Calculations on Co5Ni3Al18 in Cm, #8 with r2SCAN (remark: metallic, and in good metals electrons carry most of the heat) yield a bulk-to-shear modulus ratio of 1.43, a speed of longitudinal sound waves of 7.76 km/s, a transverse elastic wave velocity v_t of 4.67 km/s, a Debye-averaged speed of sound of 5.16 km/s, a Debye temperature of 644 K and a minimum lattice contribution to the thermal conductivity of 1.7 W m-1 K-1. With r2SCAN, we obtain for Gd2Fe17N3 in R-3m, #166 (remark: metallic, and in good metals electrons carry most of the heat) a bulk-to-shear modulus ratio of 1.76, a speed of longitudinal sound waves of 5.87 km/s, a transverse elastic wave velocity v_t of 3.34 km/s, a Debye-averaged speed of sound of 3.71 km/s, a Debye temperature of 475 K and a minimum lattice contribution to the thermal conductivity of 1.3 W m-1 K-1. Calculations on Ti3VGa2 in Cmmm, #65 with r2SCAN (remark: metallic, and in good metals electrons carry most of the heat) yield a bulk-to-shear modulus ratio of 1.86, a speed of longitudinal sound waves of 5.85 km/s, a transverse elastic wave velocity v_t of 3.27 km/s, a Debye-averaged speed of sound of 3.64 km/s, a Debye temperature of 434 K and a minimum lattice contribution to the thermal conductivity of 1.1 W m-1 K-1. Calculations on Ca3Ni2Ge4 in C2/m, #12 with r2SCAN (remark: metallic, and in good metals electrons carry most of the heat) yield a bulk-to-shear modulus ratio of 1.69, a speed of longitudinal sound waves of 4.97 km/s, a transverse elastic wave velocity v_t of 2.86 km/s, a Debye-averaged speed of sound of 3.18 km/s, a Debye temperature of 351 K and a minimum lattice contribution to the thermal conductivity of 0.82 W m-1 K-1. With r2SCAN, we obtain for La3Rh2IrSn3 in P-62m, #189 (remark: metallic, and in good metals electrons carry most of the heat) a bulk-to-shear modulus ratio of 3.11, a speed of longitudinal sound waves of 3.97 km/s, a transverse elastic wave velocity v_t of 1.88 km/s, a Debye-averaged speed of sound of 2.12 km/s, a Debye temperature of 222 K and a minimum lattice contribution to the thermal conductivity of 0.53 W m-1 K-1. With r2SCAN, we obtain for SrPd2Si in Pmmn (remark: metallic, and in good metals electrons carry most of the heat) a bulk-to-shear modulus ratio of 3.51, a speed of longitudinal sound waves of 3.88 km/s, a transverse elastic wave velocity v_t of 1.76 km/s, a Debye-averaged speed of sound of 1.99 km/s, a Debye temperature of 214 K and a minimum lattice contribution to the thermal conductivity of 0.54 W m-1 K-1. With r2SCAN, we obtain for LaRu3Si2 in P6/mmm, #191 (remark: metallic, and in good metals electrons carry most of the heat) a bulk-to-shear modulus ratio of 1.68, a speed of longitudinal sound waves of 6.30 km/s, a transverse elastic wave velocity v_t of 3.63 km/s, a Debye-averaged speed of sound of 4.03 km/s, a Debye temperature of 470 K and a minimum lattice contribution to the thermal conductivity of 1.2 W m-1 K-1. With r2SCAN, we obtain for ordered Sc2Mg0.5Zn0.5Pd in R-3m, #166 (remark: metallic, and in good metals electrons carry most of the heat) a bulk-to-shear modulus ratio of 2.78, a speed of longitudinal sound waves of 5.02 km/s, a transverse elastic wave velocity v_t of 2.48 km/s, a Debye-averaged speed of sound of 2.78 km/s, a Debye temperature of 310 K and a minimum lattice contribution to the thermal conductivity of 0.78 W m-1 K-1.